Formula, Symmetry, Case, Theory, Remark, Result
(10-11)-oriented AlB2 surface, P6/mmm, 6.1 Å slab, HISS, doubtful: it includes the strain energy of another functional's geometry, γ_surf 1.9 J/m²
Co4NiCu, P3m1, -, EAM (force field), -, bulk modulus K 168 GPa